Calculated properties

With PET-OMat-S (machine-learned potential), we obtain for Ru_Sn in SnTa3 (space group Pm-3n) (site fraction 1/8) a substitutional energy of -0.56 eV.
Calculations on Sb_C in AcCN2F (space group P21/m) (site fraction 1/6) with MACE-MPA-0 (machine-learned potential) yield a substitutional energy of 4.28 eV.
Calculations on Ga substituting for Ge in Ni2Ge (space group P63/mmc) (1 in 12) with PET-OMat-S (machine-learned potential) yield a substitutional energy of -0.22 eV.
Calculations on Zn_Pt (4-fold site) in Pt2Si (space group P31m) (site fraction 1/18) with r²SCAN yield a substitutional energy of 0.99 eV.
With PET-OMat-S (machine-learned potential), we obtain for Sb_Te in a sheet of Ag2TeI6 (site fraction 1/4) a substitutional energy of -0.69 eV.
Calculations on Zn substituting for Al (site 4 of 4) in InGa3Al4N8 (space group P3m1) (1 in 12) with MS0 (remark: doubtful: it includes the strain energy of another functional's geometry) yield a substitutional energy of 4.67 eV.
Calculations on Mo_Ta in SbTaO4 (space group Pnna) (site fraction 1/8) with GGA-PBEsol yield a substitutional energy of 3.71 eV.
Calculations on Y_Hf (6-fold site) in Co4Hf3Ge2Si2 (space group C2/m) (site fraction 1/9) with HSE yield a substitutional energy of 0.02 eV.
Calculations on Fe_Co in Co2Ti2Y (space group I4/mmm) (site fraction 1/10) with r2SCAN+rVV10 yield a substitutional energy of 0.80 eV.
Calculations on Se substituting for O (site 3 of 3) in Ba2WO3F4 (space group Cc) (1 in 12) with GGA-PBEsol yield a substitutional energy of 4.94 eV.
Calculations on Pt_Cu in L10 CuAu (site fraction 1/16) with GGA-PBEsol yield a substitutional energy of 0.17 eV.
With PET-OMat-S (machine-learned potential), we obtain for Pb_Al (site 2 of 3) in Al6Cu6Ti (space group C2/m) (site fraction 1/12) a substitutional energy of 1.88 eV.